Calculated properties

When a Si DB (O_3 back-bonds) with added F, SiO₂/Si(110) interface model 2 (3.5 Å into the amorphous SiO2 from interface 1) is calculated with r2SCAN meta-GGA (remark: one site in one model; the site was built around H, so may be tight; a lower structure may be missing; not checked against measurements), the E_b (>0 bound) vs. interstitial F at 2.4 Å in a-SiO₂, E_F = E_VBM(Si) is 3.74 eV, the F binding energy (positive if bound) relative to interstitial F 2.4 Å into amorphous SiO₂, Fermi level at mid-gap of Si is 3.74 eV and the E_B for F relative to F_i 2.4 Å into a-SiO₂ (E_F at Si CBM, E_B > 0 bound) is 3.37 eV.